tetragonal Ba-Ca-Mg-Pd compound BaCa2MgPd (space group No. 123) was studied in r2SCAN, where its formation enthalpy equals -0.3 eV per atom.
Li2MgPd4Si (space group R-3m) was studied in r2SCAN, where its formation enthalpy equals -0.7 eV per atom.